Q: What does r2SCAN give for orthorhombic La₃Ni₃Ir intermetallic [Cmcm]?
A: The interband ε2 averaged over 800–2500 nm is 39.

Q: What does HSE06 give for cubic barium indium hafnium oxide Ba₂InHfO₆ [Fm-3m]?
A: The maximum absolute site-projected moment within O spheres is 0.18 μB.

Task: estimate the r2SCAN result for orthorhombic Hf₃Ni₂Ir intermetallic [Cmmm].
Answer: bare intraband plasma frequency ħω_p 4.09 eV, minimum unscreened ħω_p over polarizations 2.97 eV, lowest plasmon energy ħω_pl 16.28 eV, solar absorptivity of the opaque material 45 %, fraction of daylight transmitted by a 10-nm-thick film 32 % and hyperbolic bandwidth 0.00 eV

Q: What does r2SCAN give for orthorhombic lanthanum silver indium sulfide La₂AgInS₅ [Cmc2₁]?
A: The electron DOS effective mass is 0.51 m_e, the conduction band effective density of states Nc at room temperature is 9.1e+18 cm^-3, the energy of the next conduction band above the lowest one is 0.16 eV, the hole effective mass mh* is 1.2 m_e, the mh* (DOS) is 1.2 m_e and the effective valence band density of states (300 K) is 3.4e+19 cm^-3.